Simulation summary

With DFT-PBEsol, we obtain for monoclinic LaSbO$_{4}$ [C2/c] (in the unit cell of LaBiO$_{4}$) (remark: without LO-TO splitting) an ω$_{max}$(Γ) of 643 1/cm.

With DFT-HSE06, we obtain for wurtsalt ZnZrN$_{2}$ [P3m1] (under 2.5 GPa pressure) a calculated E$_{g}$ of 3.2 eV.

Calculations on orthorhombic ordered HgS$_{0.25}$Te$_{0.75}$ [Amm2] with Stillinger-Weber (force field) (remark: without LO-TO splitting) yield an ω$_{max}$(Γ) of 318 1/cm.

Calculations on Mn$_{3}$SnN antiperovskite with SevenNet-l3i5 (machine-learned potential) yield a V/N of 12 A^3/atom.